First-principles data

non-crystalline InGaZnO4, reaction In-O + H2O → In-OH + H-O of one molecule with one In-O bond, at one 2.19 Å bond picked as typical, with the attacked In bonded to 6 O, and the leaving O to 4 In at angles of 108°, 112° and 139° to the bond, with the molecule beside it, before it reacts; r2SCAN+rVV10 (remark: a learned potential made the glass; other bonds change too); distance from the attacked In to the leaving O 2.21 Å; distance from the attacked In to the molecule's O 2.89 Å; distance from the molecule's O to the transferred H 1.05 Å; distance from the leaving O to the transferred H 3.16 Å
amorphous Ga2O3 (a-Ga2O3), O atom (bonded to 3 Ga; 3.14 Å from the defect) at an O vacancy (charge +2; the missing O was bonded to 3 Ga; nearest metals Ga at 1.9 Å, Ga at 2.1 Å, Ga at 2.3 Å, Ga at 3.0 Å and Ga at 3.1 Å); DFT (r2SCAN) (remark: not checked against measurements; a learned potential made the glass; includes a lasting rearrangement of the glass; without the cell's charged background, about 0.2 eV higher per unit of positive charge; with the core hole its sign may differ); initial-state O 1s binding-energy shift (relative to its element's mean in the defect-free film) 0.71 eV; initial-state O 1s binding-energy shift (relative to the same atom without the defect) 0.29 eV
chlorine adatom on molybdenum (110); transition-state theory on RPBE with r2SCAN+rVV10's prefactor (remark: the same calculation in r2SCAN+rVV10 missed its lab check on barriers); rate per path of hopping in the easiest direction (25 °C) 1.9e+10 s⁻¹; rate per path of hopping in the easiest direction (100 °C) 5.6e+10 s⁻¹; rate per path of hopping in the easiest direction (250 °C) 1.9e+11 s⁻¹
a-InGaZnO (In:Ga:Zn = 1:3:2), Ga atom (bonded to 4 O; 3.96 Å from the defect) at interstitial H (charge -1; as a hydroxyl; nearest metals Ga at 2.3 Å, Zn at 2.6 Å, Ga at 2.7 Å, Zn at 2.9 Å and Zn at 3.3 Å); LAK on r2SCAN geometries (remark: such values missed their lab check; a learned potential made the glass; metals trap two of the electrons, and in HSE06 such forms are almost never as stable as charge +1); quadrupole coupling C_Q of ⁷¹Ga 17.4 MHz
a-InGaZnO (In:Ga:Zn = 4:1:1), Ga atom (bonded to 5 O; 3.44 Å from the defect) at an O vacancy holding one H (charge +1; as H on metal; the missing O was bonded to 3 In and 1 Zn; nearest metals In at 2.0 Å, In at 2.2 Å, Zn at 2.3 Å, In at 2.4 Å and Zn at 3.2 Å); HSE06 on r2SCAN geometries (remark: such values missed their lab check; a learned potential made the glass); quadrupole coupling C_Q of ⁷¹Ga 13.5 MHz
an isolated pair of neutral Pd and Pb atoms, lowest electronic state found, classical scattering by the repulsive part of the potential, by centre-of-mass energy; scalar-relativistic r2SCAN (remark: not checked against measurements); momentum-transfer cross section (at 100 eV) 5.74 Å²; momentum-transfer cross section (at 300 eV) 3.79 Å²; momentum-transfer cross section (at 1000 eV) 2.18 Å²; momentum-transfer cross section (at 3000 eV) 1.22 Å²
outward migration of nitrogen at Rh(100), N coverage 1.7 nm⁻², lowest-energy subsurface site (depth ≤ 2.15 Å) → lowest-energy adsorption site; r2SCAN+rVV10 on rescaled rev-vdW-DF2 geometries; overall barrier (without zero-point energy) 0.08 eV
P21/c monoclinic ZrO2 with 12.5% Y and 6.25% Ti cation-site substitution and 3.12% compensating O-site vacancies, zero stress, one Zr26Y4Ti2O62 special quasirandom structure (SQS); DFT-PBEsol (remark: not checked against measurements); theoretical band gap (counting any defect levels) 2.98 eV
NaCl-type MgO–BeO superlattice with (110) orientation, 4/2 stacking of cation planes, fully relaxed cell, P21 symmetry, pseudocubic setting a ≤ b; r2SCAN+rVV10 (remark: not checked against measurements); mean polar displacement of Mg along a 0.000 Å; mean polar displacement of Mg along b 0.000 Å; mean polar displacement of Mg along c 0.164 Å; ionic polarization from formal charges 47.8 μC/cm²
parallel-stacked bilayer WSe2 in AbA AbA registry, biaxial strain of -2%, stacking sequence read from the bottom up, capital letters denote anions; HSE06-D3(BJ) on r2SCAN+rVV10 geometries (remark: not checked against measurements; sensitive to the layer spacing, which this method didn't relax); energy relative to AbA BcB stacking 131.91 meV per unit cell
AlHF adsorbed on Al/Ir-terminated IrAl(110); optB88-vdW//rev-vdW-DF2 (remark: the same calculation in rev-vdW-DF2 missed its lab check; a bond is so stretched that an adsorbate may be little more than its pieces); formation energy (against Al(s) and HF(g)) -3.67 eV
a stack of MoSe2, MoSe2 and WSe2 (bottom to top) in AbA CaC AbA stacking, sites lettered from the bottom, anions in capitals, strained to a common lattice; rev-vdW-DF2 with spin-orbit coupling (remark: not checked against measurements); share of the conduction band minimum on layer 2 from the bottom 58 %; share of the conduction band minimum on layer 3 from the bottom 13 %
a-InGaZnO (In:Ga:Zn = 2:1:2), O atom (bonded to 3 In and 1 Zn; 3.10 Å from the defect) at an O vacancy (charge +2; the missing O was bonded to 2 Ga and 1 Zn; nearest metals Zn at 2.1 Å, Ga at 2.3 Å, Ga at 2.8 Å, Zn at 3.1 Å and In at 3.1 Å); DFT (r2SCAN) (remark: such values missed their lab check; a learned potential made the glass); quadrupole coupling C_Q of ¹⁷O 3.16 MHz; field-gradient asymmetry η 0.21
monoclinic ZrO2 [P21/c], Fe-for-Zr substitution, charge +1, spin 5/2, about C1 symmetry, nucleus: Zr with 7 O at 2.04 to 2.29 Å, 3.15 Å from the atom with the most spin; DD-PBE0 on HSE06 geometries (remark: hardly checked against measurements for such a metal; the isotropic part is numerically unsure by about 3 MHz; the isotropic part lacks core polarization); isotropic ⁹¹Zr hyperfine coupling a -2.73 MHz
Ru (0001), bare, reaction [C5H9O2]* + Ru(EtCp)2 → EtCp* + [C5H9O2]Ru(EtCp)* (Ru(EtCp)2 = bis(ethylcyclopentadienyl)ruthenium) at a full inhibitor layer of pivalic acid (bound by tBuCOOH → C5H9O2* + ½ H2; 3.8 per nm²), in-plane cell area 1.57 nm²; r2SCAN+rVV10 (remark: not checked against measurements; from a constrained structure, not a true saddle); transition-state energy (relative to the separated reactants) 4.59 eV; activation barrier (from the adsorbed state) 5.26 eV
Ti-doped m-Hf0.5Zr0.5O2 (P21/c), 25 cat% Ti, zero stress, one Hf12Zr12Ti8O64 special quasirandom structure (SQS); hybrid DFT (HSE06) (remark: not checked against measurements); shortest edge of the pseudocubic cell 5.062 Å; middle edge of the pseudocubic cell 5.104 Å; longest edge of the pseudocubic cell 5.282 Å
β-Ga2O3 (C2/m) with substitutional Mo_Ga at a concentration of 3.2×10²¹ cm⁻³ (8.33% of Ga sites), charge-neutral periodic doping, site bonded to 6 oxygen atoms, cell fixed to the undoped r2SCAN lattice, no spin-orbit interaction; LAK on r2SCAN geometries (remark: not checked against measurements); mean energy of the majority-spin Mo d level in the conduction band (above the valence band edge) 6.96 eV; bottom of the majority-spin Mo d level in the conduction band (above the valence band edge) 5.99 eV; top of the majority-spin Mo d level in the conduction band (above the valence band edge) 8.30 eV; filling of the majority-spin Mo d level in the conduction band 0.0 %; share on Mo of the majority-spin Mo d level in the conduction band 40 %
monoclinic HfO2, Os-for-Hf substitution, spin magnetic moments of 3 and 2 μB in charge states +1 and 0, respectively; DD-r2SCAN (remark: the host also self-traps holes; such values missed their lab check); vertical emission energy if radiative (hole capture at charge 0) 2.22 eV; vertical photoionization energy (hole release from charge +1) 3.97 eV
amorphous Si3N4 film surface with NH2 and NH site densities of 4.3 and 4.3 nm⁻², respectively, reaction [C4H10N]H* + RuO4 → [C4H10N]ORuO2(OH)* at a full inhibitor layer of butylamine (bound by BuNH2 → C4H11N*; 1.7 per nm²), in-plane cell area 1.16 nm²; HSE06-D3(BJ)//r2SCAN+rVV10 (remark: not checked against measurements; its edge-sharing tetrahedra may be unusually reactive; its electronic state is in doubt; one patch of a glass that a learned potential made; the slab has a lower form); transition-state energy (relative to the separated reactants) -0.04 eV
the gas-phase abstraction Al(CH3)3 + OH → Al(CH2)(CH3)2 + H2O; PBE0-D3(BJ)//ωB97X-D3(BJ) (remark: the same calculation in ωB97M-V missed its lab check on activation energies; the saddle lies below the separated products); activation enthalpy at 298 K (from separated reactants, doublet path) -113.2 kJ/mol
GaN, Fe-for-Ga substitution, charge 0, spin 5/2, about C3v symmetry, nucleus: N with 3 Ga at 1.95 Å and 1 Fe at 1.97 Å, 1.97 Å from the atom with the most spin; PBEsol on HSE06 geometries; isotropic ¹⁴N hyperfine coupling a 4.51 MHz; axial ¹⁴N hyperfine coupling b (A∥ = a + 2b) 0.92 MHz; quadrupole coupling eQVzz/h of ¹⁴N -0.73 MHz; net spin on the atom (in its Voronoi cell) 0.200 electrons
a-InGaZnO (In:Ga:Zn = 2:2:1), Ga atom (bonded to 4 O and 1 H; to 4 O without the defect; 1.91 Å from the defect) at interstitial H (charge -1; as H on metal; nearest metals In at 1.8 Å, Ga at 1.9 Å, Zn at 3.3 Å, In at 3.4 Å and In at 3.4 Å); DFT (r2SCAN) (remark: such values missed their lab check; a learned potential made the glass; usually not the lowest form at this charge; includes a lasting rearrangement of the glass); quadrupole coupling C_Q of ⁷¹Ga 19.9 MHz; field-gradient asymmetry η 0.21
polar orthorhombic (Pca21) ZrO2 with Gd on 6.25% of the cation sites and compensating vacancies on 1.56% of the O sites, biaxially strained (0%) (001) film, one Zr30Gd2O63 special quasi-random supercell, monodomain state, direction 1 the long axis and direction 3 the polar axis, with P measured from fluorite; DFT (r2SCAN) (remark: not checked against measurements); piezoelectric constant e33 -1.03 C/m²; piezoelectric constant e31 -1.07 C/m²; piezoelectric constant e32 -1.59 C/m²; piezoelectric constant e15 -0.10 C/m²; piezoelectric constant e24 0.85 C/m²
gaseous CrO2F2⁺, doublet, cation of: difluorodioxochromium; ωB97X-D3(BJ); zero-point energy 0.284 eV; lowest harmonic wavenumber 240 cm-1; highest harmonic wavenumber 986 cm-1